Calculated properties

Q: What does rev-vdW-DF2 give for W in place of one Si atom 1.5 Å below the Si-terminated IrSi(011) surface (axes b < a < c) (remark: a whole plane shifted sideways, so it may depend on the slab's size)?
A: The height of W above the clean surface's top atoms is -1.58 Å, the displacement of W from the lattice site is 0.43 Å, the distance from W to the nearest Ir is 2.46 Å, the distance from W to the nearest Si is 2.73 Å, the Bader charge of W is 1.15 e and the largest displacement of a host atom is 0.49 Å.

Task: estimate the rev-vdW-DF2 result for W in place of one Si atom in the top plane of the Si-terminated C54-TiSi2(111) surface (axes a < b < c) (remark: the clean surface is partly reconstructed).
Answer: height of W above the clean surface's top atoms -0.06 Å, displacement of W from the lattice site 0.22 Å, distance from W to the nearest Si 2.39 Å, distance from W to the nearest Ti 2.49 Å, Bader charge of W -0.54 e and largest displacement of a host atom 0.23 Å

Task: estimate the rev-vdW-DF2 result for the NiAl(110) slab with one W atom substituted at the Ni site 0.2 Å below its Al/Ni-terminated surface.
Answer: height of W above the clean surface's top atoms 0.02 Å, displacement of W from the lattice site 0.22 Å, distance from W to the nearest Al 2.59 Å, distance from W to the nearest Ni 2.86 Å, Bader charge of W -1.89 e and largest displacement of a host atom 0.13 Å

Q: What does rev-vdW-DF2 give for the CoSi(100) slab with one W atom substituted at the Co site 3.0 Å below its Co/Si-terminated surface?
A: The height of W above the clean surface's top atoms is -2.99 Å, the displacement of W from the lattice site is 0.07 Å, the distance from W to the nearest Si is 2.39 Å, the distance from W to the nearest Co is 2.67 Å, the Bader charge of W is 0.07 e and the largest displacement of a host atom is 0.21 Å.

Task: estimate the rev-vdW-DF2 result for the Si-terminated PtSi(011) slab with one W atom substituted for Si in its uppermost atomic plane (unit cell with b < a < c, W leaves the site during geometry optimization).
Answer: height of W above the clean surface's top atoms -1.54 Å, displacement of W from the lattice site 1.63 Å, distance from W to the nearest Si 2.44 Å, distance from W to the nearest Pt 2.57 Å, Bader charge of W 0.66 e and largest displacement of a host atom 0.99 Å

Q: What does rev-vdW-DF2 give for the CoAl(110) slab with one W atom substituted at the Al site 2.1 Å below its Al/Co-terminated surface?
A: The height of W above the clean surface's top atoms is -2.02 Å, the displacement of W from the lattice site is 0.10 Å, the distance from W to the nearest Co is 2.36 Å, the distance from W to the nearest Al is 2.87 Å, the Bader charge of W is 0.37 e and the largest displacement of a host atom is 0.08 Å.

Q: What does rev-vdW-DF2 give for a single W dopant replacing a host atom 2.1 Å under the Mo(110) surface?
A: The height of W above the clean surface's top atoms is -2.13 Å, the displacement of W from the lattice site is 0.00 Å, the distance from W to the nearest Mo is 2.66 Å, the Bader charge of W is -0.07 e and the largest displacement of a host atom is 0.02 Å.